DFT results

With r2SCAN, we obtain for cubic TiCuZnAl [F-43m] an electrons' mean free path at 300 K of 7.181 nm. With HSE06, we obtain for rhombohedral AlB3N3Sb [R3m] a volume of 9.8 Å³ per atom. With LDA, we obtain for monoclinic CdZn5SSe5 [Pm] (remark: doubtful: it includes the strain energy of another functional's geometry) a formation energy of -0.65 eV per atom. With MACE-MPA-0 (machine-learned potential), we obtain for tetragonal MgPtAl5 [P4/mmm] (remark: without LO-TO splitting) a highest zone-center phonon frequency of 311 cm⁻¹. With r2SCAN, we obtain for monoclinic BaSr5O2S4 [Cm] a hole mass (harmonic mean over directions) of 0.705 m_e, a highest zone-centre vibration of the computed cell of 335.3 cm⁻¹ and an energy of mixing from Ba3OS2 and Sr3OS2 in the P-3m1 structure of 2.773 meV/atom. Calculations on MgHg2Te3 [Imm2] with PBEsol+D3(BJ) yield a volume of 33.3 Å³ per atom. With rVV10, we obtain for In2ZrF6 [P-3m1] a lowest optical phonon at the zone centre (negative if imaginary) of 26.44 cm⁻¹. Calculations on Sn2GeSi [P3m1] with HSE06 (remark: doubtful: it includes the strain energy of another functional's geometry) yield a formation energy of 0.21 eV per atom. Calculations on monoclinic Na2ZnHfSeS3 [Cm] with r2SCAN yield a mean distance from the Hf site to its 4 nearest neighbours of 2.429 Å. With PBEsol, we obtain for trigonal CaMg2S3 [P-3m1] a bulk modulus of 72 GPa. With r2SCAN, we obtain for rhombohedral Ru2CoAl4 [R-3m] (+1% uniaxial strain along [11-20]) (remark: without LO-TO splitting) a highest zone-center phonon frequency of 353 cm⁻¹. With MACE-MPA-0 (machine-learned potential), we obtain for monoclinic CaAgSn [C2] a volume of 25.1 Å³ per atom.